DFT results

- AgY₂NaSe₄ [#10], under uniaxial strain of -1% in the [010] direction: r2SCAN0 calculated E_g (direct) 3.795 eV, total energy per atom referenced to zero strain 0.753 meV atom⁻¹, uniaxial stress (+ tensile, − compressive) -0.904 GPa
- Hf2P2TeSe [Imm2]: LDA (remark: doubtful: it includes the strain energy of another functional's geometry) ΔH_f -1.0 eV atom⁻¹